Computed values

When tellurium on the phosphorus site (Te_P) in NiIrCaP₂ (I4̄m2, #119) (substituted fraction x = 1/10) is calculated with r²SCAN, the density of states within about 0.4 eV of the Fermi level is 0.450 states/eV per atom.